## Br_Mo defect 1.7 Å beneath the Si-terminated hexagonal MoSi₂(101̄1) surface, relaxed Br position: off-site
BEEF-vdW on rescaled rev-vdW-DF2 geometries results
remark: the same calculation in rev-vdW-DF2 missed its lab check on pure metals; a host atom moved far off its site; metastable, as a structure with a displaced host atom lies lower; reference state: a host atom moved far off its site
seg. energy (ref. like site at depth 4.6 Å, negative favors this site): -4.66 eV

## shorted capacitor of wurtzite Al0.67Sc0.33N (0001) on Pt(111) and under W-ended WN(0001), 8 cation planes thick, ordered alloy with zigzag chains of the rarer cation, fcc Pt and NiAs-type WN strained to fit the film, abrupt single-domain model, polarized away from the top interface, at the interface that the polarization points toward
r2SCAN+rVV10 results
remark: not checked against measurements
number of contacts per unit area between film Al and electrode Pt atoms: 10.9 per nm²
d_min(Al_film–Pt_electrode): 2.51 angstrom
average contact length d_avg from aluminum in the film to platinum in the electrode: 2.71 angstrom
number of contacts per unit area between film Sc and electrode Pt atoms: 14.5 per nm²
d_min(Sc_film–Pt_electrode): 2.68 angstrom
average contact length d_avg from scandium in the film to platinum in the electrode: 3.11 angstrom

## clean (111) surface of bixbyite Y₂O₃, reaction Y* + Hdmae(g) → Y(dmae)* + H* (on O) (dmae = 2-dimethylaminoethoxide) at a top Y atom (originally bonded to 5 O), surface area of 1.94 nm² per cell
HSE06-D3(BJ)//r2SCAN+rVV10 results
remark: not checked against measurements; a state may be metastable
reaction energy of the ligand's uptake: -3.00 eV

## aqueous cleavage of the Ti-N bond of Ti(NH2)3-NHTi(NH2)3 (a cluster model of a nitrogen-rich nitride of Ti) by HO2⁻ (keeping its O-O bond), 3 additional explicit waters, etchant concentration 1 mol/L, via initial coordination of the entering group to the metal
r2SCAN-D4/SMD//B3LYP-D4 results
remark: this method missed its lab check; includes the metal's uptake of water; the metal may hold too few waters; forms with a further bridge, which can be much lower, were left out
Gibbs free energy of the reactant complex relative to the separated reactants at 25 °C: -294.7 kJ/mol
Gibbs energy of activation for TS1 measured from the separated reactants (Ti-O formation and H transfer, 25 °C): -299.9 kJ/mol
ΔG for forming the first intermediate, with the bond unbroken and a new non-water ligand on the metal, from the separate reactants at 25 °C: -304.8 kJ/mol
Gibbs free energy change at 25 °C from the separated reactants to the second intermediate, with the bond intact and a new non-water ligand on the metal center: -339.9 kJ/mol
TS3 free energy referenced to the free reactants (H transfer, 25 °C): -339.9 kJ/mol
relative Gibbs energy of IM3 (bond unbroken, new non-aqua ligand on the metal center, separated reactants = 0, 25 °C): -356.1 kJ/mol

## clean (111) surface of Cu₂O, Ga atom (in C2H6Ga; bonded to 2 C, and to 2 O of the surface) of reacted GaMe3 (split into C2H6Ga (on O) and CH3O (with O from the slab, with no bond to the surface)), surface coverage 0.81 nm⁻²
r2SCAN+rVV10 results
remark: another termination may be more stable; the surface is metastable, as it has a lower form; includes a rearrangement of the slab; other products may be lower
r(Ga-C): 1.96 angstrom
shortest Ga–O bond length to the surface: 1.97 angstrom
Ga-O bond length to surface (max): 1.98 angstrom
height relative to the topmost heavy atom of the surface before adsorption: 1.6 angstrom

## monoclinic HfO2 in P21/c, Ba on Hf's site next to Nb on Hf's site, charge 0, spin 1/2, about C1 symmetry, nucleus: O with 2 Hf at 2.00 to 2.06 Å, 1 O at 2.04 Å and 1 Ba at 2.45 Å, 2.04 Å from the atom with the most spin
DD-PBE0 on HSE06 geometries results
remark: this charge is never the stable one
¹⁷O isotropic hyperfine coupling constant: -63.2 MHz
¹⁷O anisotropic HFCC A_aniso (A∥ = A_iso + 2A_aniso): -71.8 MHz
¹⁷O quadrupole coupling constant: -6.19 MHz
Voronoi spin population of the atom: 0.424 electrons

## wurtzite GaN, Sc–vacancy defect pair (ScGa–VGa), charge -1, spin 1, about Cs symmetry, nucleus: Ga with 4 N at 1.88 to 1.97 Å, 3.85 Å from the atom with the most spin
DD-PBE0 on HSE06 geometries results
nuclear quadrupole coupling constant (NQCC) of gallium-69: -24.2 MHz
Voronoi spin population of the atom: -0.002 electrons

## aqueous oxidation of the Si-Si bond of SiF3-SiF3 (a cluster model of silicon) by peracetic acid, 1 M etchant, +3 explicit H2O, multi-step oxidation
ωB97M-V/SMD//B3LYP-D4 results
remark: this method missed its lab check
Gibbs free energy of the reactant complex relative to the separated reactants at 25 °C: -2.8 kJ/mol
free energy of the Si–O bond-forming transition state TS1 relative to the isolated reactants at 25 °C: -1.2 kJ/mol
free energy at 25 °C of the 1st intermediate, before bond scission, taking the separated reactants as zero: -17.5 kJ/mol
Gibbs free energy of TS2 (Si–O bond formation) relative to the separated reactants at 25 °C: 0.2 kJ/mol
Gibbs energy of the second intermediate relative to the separated reactants, with the bond intact, 25 °C: -10.9 kJ/mol
Gibbs energy of the third intermediate relative to the separated reactants (with the bond whole, 25 °C): -7.0 kJ/mol

## Al substituting for Ga near the a-Al₂O₃/a-InGaZnO₄ interface, site in the amorphous InGaZnO₄ film, 1.1 Å off interface 1, CN = 4 (O)
HSE results
remark: one site in one model
net spin magnetic moment in charge state +1: 1 Bohr magnetons
minimum bond length at the Al atom (Al–O bond), charge state +1: 1.769 angstrom
partial charge of the aluminum atom from intrinsic atomic orbitals, charge state +1: 1.30 e
peak single-atom spin from Hirshfeld population analysis, on O, in the +1 charge state: 0.83 Bohr magnetons

## [Hf(C₅H₇O₂)(OH)(H₂O)₄]^2+ + C₅H₈O₂ <=> [Hf(C₅H₇O₂)₂(H₂O)₄]^2+ + H₂O (aqueous), ligand, in any protonation state: acetylacetonate
ωB97M-V/C-PCM//B3LYP-D4 with no outer waters results
remark: not checked against measurements, and ωB97M-V/SMD's mean absolute error on binding constants is 9.3 log units
log K at 25 °C: 7.1

## BN in F-43m, Be on B's site next to C on N's site, in its lowest form at each charge
r²SCAN results
remark: not checked against measurements
(0/−1) thermodynamic transition level above the valence band edge: 0.90 eV
pressure derivative of the (0/-1) level position above the valence-band maximum: 0 meV/GPa
pressure coefficient of the energy separation from the (0/-1) level up to the CBM: 4 meV/GPa

## oxygen interstitial near the interface between orthorhombic Hf₀.₅Zr₀.₅O₂(100) and amorphous SiO₂, 1.0 Å into the amorphous SiO2 from interface 2, bonded to 1 O at charge +2, bonded to 1 Hf + 1 Si at charge -2, Fermi level at the VBM of orthorhombic Hf0.5Zr0.5O2, against O2 molecules
HSE results
remark: one site in one model; not checked against measurements
E^f (q = 0): 1.00 eV

## gaseous CF2Cl2, name: dichlorodifluoromethane
binary-encounter-Bethe (BEB) theory on G0W0 levels//ωB97X-D3(BJ) results
remark: this method missed its lab check
total electron-impact ionization cross section at the peak: 9.92 Å²

## GeS₂ (amorphous), reaction Ge-S + HCl → Ge-Cl + H-S of one molecule with one Ge-S bond, once the molecule has reacted with one 2.35 Å bond between the attacked Ge (bonded to 2 S) and the leaving S (bonded to 2 Ge, bond angle 83°), selected for its low transition state
r2SCAN+rVV10 results
remark: a learned potential made the glass; the attacked bond doesn't fully break
net Bader charge of the germanium atom under attack: 0.97 e
net Bader charge on the departing S: -0.35 e
Bader charge on the Cl atom of the molecule: -0.59 e
q_Bader(transferred H): 0.03 e

## diamond (C), Mg–N defect pair (MgC–NC), charge 0, spin 1/2, about Cs symmetry, nucleus: Mg with 1 N at 1.80 Å and 11 C at 1.84 to 2.57 Å, part of the defect, 1.87 Å from the atom with the most spin
HSE results
remark: the isotropic part lacks core polarization
²⁵Mg HFC principal component A_ii (smallest in magnitude): -3.10 MHz
²⁵Mg HFC principal component A_ii (middle in magnitude): 19.1 MHz
²⁵Mg HFC principal component A_ii (largest in magnitude): 19.4 MHz

## the reaction Co(cyclo[C(CHCH3)CHCHCHCH])(EtCp)* → Co(EtCp)* + cyclo[C(CHCH3)CHCHCHCH]* on Co/Si-terminated CoSi2(110)
r2SCAN+rVV10//rev-vdW-DF2 results
remark: the same calculation in rev-vdW-DF2 missed its lab check
activation energy from the adsorbed reactant: 0.50 eV